compound, space group, functional, result
Cu2Pd8Sb, C2/m, r2SCAN meta-GGA, orbital-resolved DOS at EF for Pd 4d (eV⁻¹ per Pd atom) 0.49; orbital-resolved DOS at EF for Cu 3d (eV⁻¹ per Cu atom) 0.17; orbital-resolved DOS at EF for Sb 5s (eV⁻¹ per Sb atom) 0.070; orbital-resolved DOS at EF for Sb 5p (eV⁻¹ per Sb atom) 0.36
ZnLiKSe2, I-4m2, r2SCAN meta-GGA, m*_DOS (electrons) 0.23 m_0; effective density of states in the conduction band at 300 K 2.7e+18 cm^-3; energy separation to the next conduction band 1.36 eV; hole mass 1.1 m_0; density of states effective mass of holes 4.4 m_0; hole effective density of states (Nv) at 300 K 2.3e+20 cm^-3
InPd2Ce, P6_3/mmc, r2SCAN meta-GGA, electronic density of states at the Fermi level N(EF) 0.72 per eV per atom
Ni13As2, P-1, r2SCAN meta-GGA, Ni–As nearest-neighbor distance 2.38 Å; shortest Ni–Ni distance 2.43 Å
CdPb2O2I2, C2/m, HSE06 hybrid DFT, theoretical direct band gap 3.23 eV; theoretical E_gap with SO coupling 2.75 eV; theoretical direct band gap with SOC 2.92 eV
NpBiO4, P4/mmm, r2SCAN meta-GGA, formation energy per atom -2.4 eV/atom
Pt9PdFe2, P4/mmm, r2SCAN meta-GGA, ⟨V_Bader⟩(Fe) 9.4 Å^3; ⟨V_Bader⟩(Pd) 13.7 Å^3; ⟨V_Bader⟩(Pt) 16.2 Å^3
V2CrMn, P4/mmm, r2SCAN meta-GGA, electronic density of states at the Fermi level N(EF) 0.54 per eV per atom
ZrSrNa2F8, I-4, r2SCAN meta-GGA, magnitude of CQ(Zr) 14.2 MHz; max. NQR freq. (Zr) 4.25 MHz
TlNa6Sb4, C2/c, r2SCAN+rVV10, Re(ε) at 633 nm 4.2; imaginary part of the relative permittivity at 633 nm 13
SnFe6La12, Im-3, r2SCAN meta-GGA, magnitude of the Fe spin magnetic moment with spin-orbit coupling 2.31 Bohr magnetons
YSe3, Cmcm, r2SCAN+rVV10, bulk modulus K 56 GPa
SrTe2, I4/mcm, r2SCAN+rVV10, elastic stiffness constant C11 63.5 GPa; elastic stiffness constant C12 39.8 GPa; elastic stiffness constant C13 18.8 GPa; elastic stiffness constant C33 56.5 GPa; elastic stiffness constant C44 22.3 GPa; elastic stiffness constant C66 43.3 GPa
Ni2Al, Pnma, r2SCAN meta-GGA, electronic density of states at the Fermi level N(EF) 0.62 per eV per atom
Mg3Pd2, R-3, r2SCAN meta-GGA, average Bader charge of Mg 1.50 e; average Bader charge of Pd -2.26 e
Cr2GaRb3Cl9, P-3m1, HSE06 hybrid DFT, size of the largest magnetic moment inside any chromium atomic sphere 3.49 Bohr magnetons